{"compound": "orthorhombic Ag5Co6Ta", "space_group": "Cmmm, no. 65", "method": "vdW-DF2", "mean density of states in a window of roughly ±0.4 eV centred on EF [states/eV per atom]": 1.181, "spin polarization near EF [%]": -64.45, "largest single-site spin moment (m_max) [μ_B]": 1.337}
{"compound": "tetragonal tin ditelluride", "space_group": "I4/mcm, no. 140", "system": "on the lattice of PbTe2", "method": "HSE06", "calculated band gap [eV]": 0.00}